Calculated properties

Task: estimate the r2SCAN result for Na4TlY3O8 [R-3m, no. 166].
Answer: volume 13.7 Å^3/atom